Simulation summary

LMBJ predicts that Ba3 O7 Sr4 (space group Immm) (-2.4% uniaxial strain along [001]) has a computed bandgap energy of 4.15 eV. HSE12s gives TiNbCu3Al (space group Amm2) a computed bandgap energy of 0.00 eV.